Calculated properties

| crystal | space group | case | functional | result |
|---|---|---|---|---|
| Cu1 Zr2 | C2/m, #12 | external pressure of 2.5 GPa | DFT-r2SCAN | density of states within about 0.2 eV of the Fermi energy 0.919 states/eV per atom |
| Ag1 Al6 Ir1 Ti1 | P4mm, #99 | lattice parameters set to TiIrCuAl₆ values | DFT (LDA) | density of states within about 0.2 eV of the Fermi energy 0.389 states/eV per atom |
| In1 Mg1 Pt1 | F-43m, #216 | - | DFT-HSE06 | density of states within about 0.2 eV of the Fermi energy 0.378 states/eV per atom; ⟨v_F⟩ 10.79 10⁵ m/s; polycrystalline shear modulus in the Voigt-Reuss-Hill approximation 22.14 GPa; VRH Young's modulus 61.35 GPa; C11 122.6 GPa; C12 72.83 GPa |
| Al3 Ru2 Zn1 | Cmmm, #65 | - | DFT-HSE06 | density of states within about 0.2 eV of the Fermi energy 0.256 states/eV per atom |
| Nb1 Pd4 | I4/m, #87 | ε_biax = -1.5% in the (001) plane, all other strains zero | DFT (LDA) | density of states within about 0.2 eV of the Fermi energy 0.787 states/eV per atom |
| Ag2 Ca3 Mg1 | P4/mmm, #123 | - | DFT-HSE06 | density of states within about 0.2 eV of the Fermi energy 0.643 states/eV per atom |
| Y2Ru3Ni | R-3m | on the lattice of Sc2Ru3Ni | DFT-HSE06 | density of states within about 0.2 eV of the Fermi energy 0.386 states/eV per atom |
| Al2 La1 Pd5 | I4/mmm, #139 | - | DFT (LDA) | density of states within about 0.2 eV of the Fermi energy 0.305 states/eV per atom |
| La1 Mg4 Y1 | F-43m, #216 | - | r2SCAN+rVV10 | density of states within about 0.2 eV of the Fermi energy 0.926 states/eV per atom |
| C15 YbCo₂ | - | +2% (001) biaxial strain | DFT-r2SCAN | density of states within about 0.2 eV of the Fermi energy 1.482 states/eV per atom; spin polarization ratio near the Fermi energy -81.33 %; largest on-site spin moment 1.719 Bohr magnetons; strain energy per atom -2.728 meV/atom; mean in-plane normal stress in the tension-positive convention -0.161 GPa |
| ordered Sn₀.₂₅Ge₀.₇₅ | R3m, #160 | - | DFT-PBEsol | density of states within about 0.2 eV of the Fermi energy 0.066 states/eV per atom |
| Mo1 Pt2 | I4/mmm, #139 | lattice parameters set to TaPt₂ values | TPSS | density of states within about 0.2 eV of the Fermi energy 0.852 states/eV per atom; ⟨v_F⟩ 2.088 10⁵ m/s |
| Ge1 Ni3 Si2 | P4mm, #99 | lattice parameters set to PtNi₃Si₂ values | mBEEF | density of states within about 0.2 eV of the Fermi energy 0.427 states/eV per atom |
| RuPt2Li | P4/mmm | - | HISS | density of states within about 0.2 eV of the Fermi energy 0.550 states/eV per atom; ⟨v_F⟩ 5.288 10⁵ m/s |
| Ag2 Au1 Sn1 | I-4m2, #119 | - | mBEEF | density of states within about 0.2 eV of the Fermi energy 0.210 states/eV per atom; ⟨v_F⟩ 10.62 10⁵ m/s |
| Ti3VC3N | Amm2 | - | OFR2 | density of states within about 0.2 eV of the Fermi energy 0.376 states/eV per atom |